r²SCAN run on tungsten carbide (P-6m2, No. 187), WC-type phase, hydrostatically compressed to 4 GPa, then stretched along [0001], other stresses kept at their preload values, stress and strain measured from the preloaded state (remark: past the first instability in r2SCAN) finished: enthalpy change ΔH at a tensile strain of 30% = 1520.5 meV atom⁻¹, enthalpy change ΔH at a tensile strain of 32.5% = 1687.9 meV atom⁻¹, enthalpy change ΔH at a tensile strain of 35% = 1850.4 meV atom⁻¹
r²SCAN run on cobalt disilicide (Fm-3m, No. 225), fluorite-type, (001)[110] shear at a fixed equitriaxial tension of 2 GPa, other stresses relaxed, stresses and strains counted from the hydrostatic state finished: ΔH_strain at 1.4% shear strain = 0.8 meV atom⁻¹, ΔH_strain at 3.5% shear strain = 4.8 meV atom⁻¹, ΔH_strain at 7% shear strain = 19.0 meV atom⁻¹, ΔH_strain at 10.5% shear strain = 41.0 meV atom⁻¹